La2Pd5Zn2 [P4/mmm], Ba_{La} center (16-fold site), 1 in 8
functional: SG4
density of states N(E) averaged over approximately E_F ± 0.4 eV: 0.404 states/eV per atom

barium silicide (BaSi2) [P6/mmm], Cs_{Ba} center, 1 in 12
functional: r2SCAN
ΔE_sub: 1.9 eV

Cd8Hg2Te3SSe6 [Pm]
functional: PET-OMAD-S+D3(BJ) (machine-learned potential)
enthalpy of formation: -0.4 eV per atom

Ir2Cu3(10-11) surface [R-3m], 9.2 Å film
functional: r2SCAN+SOC
remark: doubtful: it includes the strain energy of another functional's geometry
γ_surf: 2.3 J/m^2

ZrWGe(001) surface [Pnma], 12.4 Å film
functional: vdW-DF3-opt1
density of states N(E) averaged over approximately E_F ± 0.2 eV: 0.574 states/eV per atom

Ti2TaP [Cmcm]
functional: HSE06
calculated energy band gap: 0.0 eV

CaGa3Al [I4mm], (100) surface, 8.6 Å film
functional: r2SCAN
mean nearest-neighbor separation: 2.724 Å
vertical distance between the film's topmost and bottommost nuclei: 6.832 Å
smallest interatomic separation: 2.543 Å

Al4PAsSb2 [Amm2], C_{P} center, 1 in 4
functional: r2SCAN
length of lattice vector a: 4.044 Å
lattice parameter b: 8.207 Å
lattice constant c: 11.81 Å
⟨d_NN⟩ (dopant site, 4-fold coordination): 2.031 Å
relative change in mean atomic volume: -3.388 %

LaIr2B2N [I4/mmm], S_{N} center, 1 in 5
functional: BEEF-vdW
ΔE_sub: 0.7 eV

Ni2In2Bi [P3m1]
functional: r2SCAN
length of lattice vector a: 4.456 Å
lattice constant c: 5.566 Å

ordered Sn0.75Si0.25O2 [Immm]
functional: rigid-ion Morse (force field)
cell volume per atom: 11 Å³/atom

ZnScAlSnN4 [Pm]
functional: LAK
hole effective mass (harmonic mean over directions): 0.592 m_e